DFT results

Within PBEsol, wurtzite SiGe (space group No. 186) (-2.4% biaxial strain in the (0001) plane) is found to have an out-of-plane strain normal to (0001) of 0.788 %.
Within PBEsol, rhombohedral AuAg3In (space group No. 160) (-1.5% biaxial strain in the (0001) plane) is found to have an out-of-plane strain normal to (0001) of 1.379 %.